Computed values

MACE-MPA-0 (machine-learned potential) predicts that Zr2Cu4Si3Ge (Amm2) has a formation enthalpy of -0.44 eV per atom.